Simulation summary

interstitial O near the interface of amorphous Al2O3 on amorphous InGa3Zn2O8, 2.2 Å into the amorphous InGa3Zn2O8 from interface 1, bonded to 1 Al + 1 In + 1 Zn at charge +2, bonded to 2 Al + 1 Ga + 1 Zn at charge -2 by HISS (remark: one site in one model; a metastable level in HSE06; includes a wider rearrangement of the stack; the defect moves or rebonds away from this site; not converged with the cell's size; the same calculation in HSE06 missed its lab check) -> Fermi level above the amorphous InGa3Zn2O8 VBM at which charge states +1 and 0 have equal formation energy 1.58 eV
N_O near the a-HfO2/a-InGa3Zn2O8 interface, 1.5 Å into the amorphous InGa3Zn2O8 from interface 1, at a site bonded to 2 Ga + 1 Hf by r²SCAN (remark: one site in one model; the glass itself may hold the carrier; a nearby site is lower; a lower state of another sort isn't counted; includes a wider rearrangement of the stack; not converged with the cell's size; an unsure charge correction; the same calculation in HSE06 missed its lab check) -> Fermi level above the amorphous InGa3Zn2O8 VBM at which charge states +3 and +1 have equal formation energy 1.63 eV